DFT results

compound, space group, method, result
monoclinic ThZrF8, "P2_1/c, monoclinic", r²SCAN, atomic volume 14.3 Å³/atom
tetragonal Zr3PdCu2, "P4/mmm, tetragonal", r²SCAN, plasma frequency 3.74 eV; rms electron group velocity at EF 3.63 ×10⁵ m/s; interconnect figure of merit ρλ 13.6 ×10⁻¹⁶ Ω m²; lowest free-carrier plasma energy 2.85 eV; plasma frequency along the direction where it is highest 4.12 eV; resistivity–mean free path product along the best axis 11.8 ×10⁻¹⁶ Ω m²
rhombohedral CaPb2Br6, "R-3m, rhombohedral", r2SCAN+rVV10 shifted to the HSE06 gap, long-wavelength limit of the optical refractive index n∞ 2.07; ε_inf 4.29; index of refraction at 589 nm 2.16; long-wavelength birefringence 0.052; birefringence (λ = 589 nm) 0.059; Abbe number Vd 17
tetragonal UCoP2, "P4/nmm, tetragonal", r²SCAN, ⟨ε2^inter⟩ (800–2500 nm) 34
Ba3Th2ZrAs6, C2/m, r2SCAN+rVV10, per-atom electron population of the occupied Ba(5p) states 6.0; occupied Ba 5p band centre relative to the VBM -13.04 eV; per-atom electron population of the occupied Th(6d) states 2.5; per-atom electron population of the occupied Th(5f) states 0.5; occupied Th 5f band centre relative to the VBM -1.06 eV; per-atom electron population of the occupied Zr(4d) states 2.6
orthorhombic Rb3SBr, "Pnma, orthorhombic", r2SCAN+rVV10, EFG tensor eigenvalue Vzz for S 1.28 ×10²¹ V/m²; quadrupole asymmetry parameter for sulfur 0.74; modulus of the sulfur nuclear quadrupole coupling e²Qq/h 2.14 MHz; highest ν_NQR(S) 1.16 MHz; EFG tensor eigenvalue Vzz for Br 2.92 ×10²¹ V/m²; quadrupole asymmetry parameter for bromine 0.93
orthorhombic CaPd6Pt6, "Immm, orthorhombic", r²SCAN, formation enthalpy -0.24 eV/atom
orthorhombic PrHoSe3, "Cmcm, orthorhombic", r2SCAN+rVV10, mean atoms-in-molecules (AIM) basin volume for Pr 20.5 Å^3; mean atoms-in-molecules (AIM) basin volume for Ho 15.7 Å^3; mean atoms-in-molecules (AIM) basin volume for Se 32.3 Å^3